DFT results

Task: estimate the WC result for Sr3Zn4Si2 (No. 12) (under 3 GPa).
Answer: electronic DOS in a window of about ±0.2 eV centered on the Fermi energy 0.385 states/eV per atom

Task: estimate the optB88-vdW result for WPt2Se3Te3 (No. 8) (under 4 GPa).
Answer: electronic DOS in a window of about ±0.2 eV centered on the Fermi energy 0.618 states/eV per atom

Q: What does DFT (PBEsol) give for Fe2In3 (No. 164)?
A: The B0 is 93 GPa.

Q: What does DFT (PBEsol) give for ordered Mg0.5Zn0.5CuO2 (No. 25) (Pmm2 ordering, 67% unlike pairs)?
A: The volume per atom is 10.8 Å^3/atom.

Q: What does DFT-LDA give for Ru2CoAl2 (I4/mmm)?
A: The electronic DOS in a window of about ±0.2 eV centered on the Fermi energy is 0.926 states/eV per atom, the spin polarization near EF is -19.97 % and the maximum local spin moment is 1.805 Bohr magnetons.

Q: What does DFT (PBEsol) give for Ca5MgTe5S (No. 8) (+0.75% biaxial strain parallel to (100))?
A: The calculated lowest direct bandgap is 1.975 eV.

Q: What does r2SCAN meta-GGA give for GeTiO3 (No. 38)?
A: The calculated lowest direct bandgap is 2.514 eV.

Q: What does r2SCAN meta-GGA give for Sr2IrPt3Tl4 (No. 115)?
A: The calculated VBM–CBM gap is 0.00 eV.

Task: estimate the DFT-LDA result for Rh3CuAl2 (No. 156).
Answer: volume per atom 13.1 Å^3/atom

Q: What does DFT (PBEsol) give for Nb2MnRu3 (No. 123) (remark: not the ground state)?
A: The volume per atom is 14.8 Å^3/atom.

Q: What does HSE06 hybrid DFT give for SrRuTeO6 (No. 149) (biaxially strained by -2.25% in the (0001) plane, cell otherwise fixed)?
A: The calculated VBM–CBM gap is 1.84 eV.

Task: estimate the PET-MAD-S 1.6 (machine-learned potential) result for ordered Zn0.5Cd0.5P4 (No. 2).
Answer: volume per atom 19.5 Å^3/atom

Q: What does DFT (PBEsol) give for ordered KAuSe0.5S2.5 (No. 5)?
A: The volume per atom is 25.3 Å^3/atom.

Task: estimate the HSE06 hybrid DFT result for ordered MgSn0.5Si0.5As2 (No. 82).
Answer: strong optical absorption onset E_onset at 10 μm⁻¹ 2.647 eV, 589 nm reflectivity 30.14 %, index of refraction at 589 nm 3.431, absorption index k at 589 nm 0.102, index of refraction at 193 nm 1.794 and absorption index k at 193 nm 2.394

Q: What does PET-OMat-S (machine-learned potential) give for ordered SrTe0.75S0.25 (No. 221) (-1% axial strain in the [001] direction)?
A: The energy difference ΔE with respect to the unstrained lattice is 0.903 meV per atom and the σ (uniaxial, tension positive) is -0.822 GPa.

Task: estimate the DFT (PBEsol) result for In2Al5As6P (No. 160).
Answer: volume per atom 24.0 Å^3/atom

Q: What does HSE06 hybrid DFT give for ZrCdAl2 (No. 123)?
A: The second-order elastic constant C13 is 54.11 GPa, the second-order elastic constant C33 is 191.7 GPa, the second-order elastic constant C44 is 67.19 GPa, the ν_VRH is 0.220, the longitudinal wave velocity of the polycrystalline aggregate is 5.809 km s⁻¹ and the polycrystalline shear wave velocity is 3.482 km s⁻¹.

Q: What does r2SCAN meta-GGA give for MgGa6Al (No. 123) (under 2.5 GPa) (remark: doubtful: the k-mesh, or the interpolation on it, may be too coarse)?
A: The a is 3.981 angstrom, the lattice constant c is 8.488 angstrom, the average distance from each atom to its closest neighbor is 2.815 angstrom, the d_min(Mg–first shell) is 2.815 angstrom and the d_max from Mg to its first coordination shell is 2.930 angstrom.

Q: What does SevenNet-0 (machine-learned potential) give for Ta2VFe3 (No. 166)?
A: The B0 is 171 GPa.

Task: estimate the MACE-MPA-0 (machine-learned potential) result for Cr4GeC2As (P-6m2).
Answer: lowest optical phonon frequency at Γ (imaginary shown as negative) 56.25 cm^-1

Task: estimate the DD-r2SCANH result for tin dioxide (SnO2) (No. 227) (-2.4% axial strain in the [110] direction).
Answer: calculated VBM–CBM gap 5.08 eV
In experiments on SnO2 (P42/mnm), the band gap is 3.7 eV (n-type).

Task: estimate the r2SCAN meta-GGA result for TaFeGa5 (No. 123).
Answer: volume per atom 15.1 Å^3/atom

Task: estimate the DFT-LDA result for Cr2NbVO8 (No. 47).
Answer: volume per atom 9.8 Å^3/atom

Q: What does r2SCAN meta-GGA give for monoclinic gallium(III) sulfide (remark: doubtful)?
A: The harmonic mean of the directional hole effective masses is 0.882 m_0.

Task: estimate the r2SCAN meta-GGA result for Ti2MnRh2CuGa2 (No. 115).
Answer: second-order elastic constant C33 269.2 GPa, second-order elastic constant C44 110.8 GPa, ν_VRH 0.303, longitudinal wave velocity of the polycrystalline aggregate 6.035 km s⁻¹, polycrystalline shear wave velocity 3.205 km s⁻¹ and Debye temperature from elastic constants 448.4 K

Q: What does r2SCAN meta-GGA give for Ga7P2As3Sb2 (No. 160)?
A: The volume per atom is 23.7 Å^3/atom.

Task: estimate the r2SCAN meta-GGA result for pyrite-type PbO2 (Pa-3) (+1.5% uniaxial strain along [001]).
Answer: energy difference ΔE with respect to the unstrained lattice 1.188 meV per atom and σ (uniaxial, tension positive) 2.119 GPa

Task: estimate the r2SCAN meta-GGA result for Sc2AuGa3 (No. 156).
Answer: a 4.326 angstrom, lattice constant c 6.777 angstrom, density 7.500 g cm⁻³, average distance from each atom to its closest neighbor 2.662 angstrom, d_min(Ga–first shell) 2.564 angstrom and d_max from Ga to its first coordination shell 3.244 angstrom

Q: What does DFT (PBEsol) give for CaFe2B2 (I4/mmm)?
A: The E_form is -0.28 eV per atom.

Task: estimate the DFT (PBEsol) result for NbPt (No. 166).
Answer: electronic DOS in a window of about ±0.2 eV centered on the Fermi energy 0.774 states/eV per atom, Voigt–Reuss–Hill shear modulus 88.38 GPa, Hill-averaged Young's modulus 236.2 GPa, total energy with respect to the Pmma structure 306.9 meV per atom, ν_VRH 0.336 and longitudinal wave velocity of the polycrystalline aggregate 4.899 km s⁻¹

Task: estimate the PET-OMat-S (machine-learned potential) result for cubic Laves phase NbCo2 (+3% axial strain along [001] at fixed cross-section).
Answer: energy difference ΔE with respect to the unstrained lattice 10.32 meV per atom and σ (uniaxial, tension positive) 8.425 GPa

Q: What does r2SCAN meta-GGA give for Sr4As2ClBr (Imma)?
A: The harmonic mean of the directional hole effective masses is 0.399 m_0 and the energy difference ΔE with respect to the P2/m arrangement having 46% dissimilar-atom pairs is 43.47 meV per atom.